Computed values

Calculations on Li on Be's site next to Li on Be's site in wurtzite BeO (P63mc) (in its lowest form at each charge) with HSE (remark: not checked against measurements) yield a ΔE^f (q = 0, hydrostatic, ΔV/V0 = -1.5%) of 244 meV, a ΔE^f (q = 0, hydrostatic, ΔV/V0 = +1.5%) of -248 meV, a change in defect formation energy at -2% biaxial strain in the (001) plane for charge state 0 of 373 meV, a change in defect formation energy at +2% biaxial strain in the (001) plane for charge state 0 of -472 meV, a ΔE_form (-1% strain, uniaxial stress ∥ [100], q = 0, most stable orientation) of -40 meV and a ΔE_form (+1% strain, uniaxial stress ∥ [100], q = 0, most stable orientation) of -161 meV.
Calculations on the reaction Cu(hfac)(cod)(g) + SiH4(g) → Cu(s) + SiH3OC(CF3)(CHC(CF3)(O))(g) + cod(g) + 1/2 H2(g) (cod: 1,5-cyclooctadiene, hfac: hexafluoroacetylacetonate) with r²SCAN+rVV10//rev-vdW-DF2 (remark: this method missed its lab check, putting depositions too far uphill) yield an electronic energy change of the reaction, ΔE of -0.21 eV, a Gibbs free energy change at 200 °C for gaseous reactants and products each at 1 bar of -0.70 eV, a Gibbs free energy change at 300 °C for gaseous reactants and products each at 1 bar of -0.81 eV and a Gibbs free energy change at 400 °C for gaseous reactants and products each at 1 bar of -0.91 eV.
With HSE06 on r²SCAN geometries, we obtain for a Ga atom (with a share of the trapped electrons; neighbours O at 1.89, 1.90, 1.95 and 2.10 Å; nearest metal Ga at 2.38 Å; 1.45 Å from the defect) at an O vacancy with one H 3.9 Å away (charge -1; as H on metal; the missing O was bonded to 2 Ga and 2 Zn; the metals nearest to the vacant site are Ga at 1.4 Å, Ga at 1.7 Å, Ga at 2.1 Å, Ga at 3.0 Å and Ga at 3.6 Å) in a-GaZnO (Ga:Zn = 5:1) (remark: such values missed their lab check; a learned potential made the glass; metals trap two of the electrons; the sign means little, as η is near 1) a ⁷¹Ga QCC (C_Q) of -13.3 MHz and an EFG asymmetry parameter η of 0.91.
Calculations on an As monovacancy near the interface of HfO2-capped, Ga-terminated GaAs(001) (GaAs side of interface 1 (upper cation-terminated (001) face, against HfO2), 4.7 Å deep, coordinated by 4 Ga) with HISS (remark: one site in one model; the defect moves or rebonds away from this site; not converged with the cell's size; the same calculation in HSE06 missed its lab check) yield an E(-1/-3) − EV, with EV of GaAs of 1.19 eV.